First-principles data

Crystal; Case; Theory; Remark; Result
unmodified (-111) face of monoclinic-phase ZrO2; "etch step *OH + *OH → *O + H2O(g) (H2O forming from OH and a neighbouring OH; once the site has reacted with 2 HBr), 1.33 nm² surface cell"; rev-vdW-DF2//r²SCAN+rVV10; "not checked against measurements; other bonds change too; the initial surface may have a lower form"; ΔE of reaction to fully separated products, at the best site located 1.20 eV
elementary step *NH → *H + *N on the Al/Ni-terminated (110) surface of NiAl; -; r²SCAN+rVV10//rev-vdW-DF2; not checked against measurements; reaction energy at infinite separation of the adsorbed species 0.34 eV
the reaction CH3CH2CH2CH* → CH3CH2CH2C* + H* on Al-terminated Al3Ti(110); -; optB88-vdW//rev-vdW-DF2; not checked against measurements; reaction energy at infinite separation of the adsorbed species 0.19 eV
elementary step TiCl4* + AlCl2* → AlCl3* + TiCl3* on the Al-terminated (110) surface of γ-TiAl; -; r²SCAN+rVV10//rev-vdW-DF2; "this method puts whole depositions too far uphill; the energy of spin polarization is rev-vdW-DF2's; the slab's lower magnetic state isn't used"; reaction energy at infinite separation of the adsorbed species 0.35 eV
amorphous Si42C10O64 cell representing H-free SiOC with 9 at.% C; reaction Si-O + H2O → Si-OH + H-O of one molecule with one Si-O bond, local geometry of one site picked for low-energy transition and final states: 1.68 Å bond from the attacked Si (3 O and 1 C ligands) to the leaving O (bound to 2 Si, 125° apart); r²SCAN+rVV10; "this method missed its lab check on reaction energies; the glass is a bond-switching model"; net reaction energy E_rxn (reference: molecule in vacuum and empty glass matrix, negative values favorable) -1.61 eV
reaction CH3C(CH2)C(CH3)CH3* → dmbd* + H* on Ru(0001); dmbd: 2,3-dimethylbutadiene; r²SCAN+rVV10//rev-vdW-DF2; not checked against measurements; reaction energy at infinite separation of the adsorbed species -0.68 eV
the reaction COH* → OH* + C* on Al-terminated θ-CuAl2(001); -; RPBE//rev-vdW-DF2; not checked against measurements; reaction energy at infinite separation of the adsorbed species -1.45 eV
otherwise clean Ge(001)-2×1 at ε∥ = −1.5%; "reaction BH2* → BH* + H* (decomposition of an adsorbed fragment; the group's H moves to a surface Ge atom that is three or more bonds from its site, and its B atom bonds to a surface Ge atom that is two bonds from its site) at the two atoms of one dimer (Ge-BH2 and Ge-H), 2.48 nm² surface cell"; r²SCAN+rVV10; "not checked against measurements; the surface rearranged as it relaxed"; reaction energy for forming the product at the most favorable site found 0.37 eV
elementary step SiF3CH3* + * → SiF2CH3* + F* on Mo3Si(110) with Si termination; -; rev-vdW-DF2; not checked against measurements; reaction energy at infinite separation of the adsorbed species -0.05 eV
the reaction Mo(NH3)Cl2* → Mo(NH3)Cl* + Cl* on Mo/N-terminated β-Mo2N(001); -; optB88-vdW//rev-vdW-DF2; this method puts whole depositions too far uphill; reaction energy at infinite separation of the adsorbed species 0.45 eV
splitting of CF3C(O)CCO* into co-products CC(CF3)O* and CO* on the (211) face of iridium; -; rev-vdW-DF2; not checked against measurements; reaction energy at infinite separation of the adsorbed species -1.22 eV
amorphous Al2O3 surface bearing 7.2 OH groups per nm²; "reaction Mo(MeCp)(CO)2(NO) → Mo(MeCp)(CO)(NO)* + CO (Mo(MeCp)(CO)2(NO) = dicarbonyl(methylcyclopentadienyl)(nitrosyl)molybdenum) at a full inhibitor layer of bis(dimethylamino)dimethylsilane (bound by SiMe2(NMe2)2 + H* → SiC4H12N* + C2H7N; 1.8 per nm²), less one molecule per cell,, 1.11 nm² supercell"; rev-vdW-DF2//r²SCAN+rVV10; "not checked against measurements; one patch of a glass that a learned potential made; the slab has a lower form"; "energy of the adsorbed products relative to the separated reactants -0.04 eV; reaction energy including product desorption, relative to the separated reactants 0.03 eV"
the reaction HCl* + O* → OH* + Cl* on Co/Si-terminated CoSi2(110); -; rev-vdW-DF2; not checked against measurements; reaction energy at infinite separation of the adsorbed species -0.54 eV
a-Si3N4 with 4.3 NH2/nm² and 4.3 NH/nm²; reaction N-H* + PCl3 → N-PCl2* + HCl, 1.16 nm² supercell; rev-vdW-DF2//r²SCAN+rVV10; "not checked against measurements; its edge-sharing tetrahedra may be unusually reactive; one patch of a glass that a learned potential made; the adsorbed by-product has given its proton to another atom; the slab has a lower form"; "energy of the adsorbed products relative to the separated reactants -1.90 eV; by-product desorption energy 1.25 eV"
HfO2 (amorphous, 6.7 surface F per nm²); "reaction BuSH → SBu* + H* (by S-H scission; BuSH = butanethiol), 1.19 nm² supercell"; ωB97M-V//r²SCAN+rVV10; "not checked against measurements; one patch of a glass that a learned potential made; the slab has a lower form"; energy of the adsorbed products relative to the separated reactants -0.54 eV
pristine TiN(100); "reaction Mo(PhEt)2 → C16H19Mo* + H* (by C-H scission, with the H going to the surface's N; Mo(PhEt)2 = bis(ethylbenzene)molybdenum), 1.16 nm² supercell"; rev-vdW-DF2//r²SCAN+rVV10; "not checked against measurements; a structure isn't fully relaxed"; energy of the adsorbed products relative to the separated reactants -0.07 eV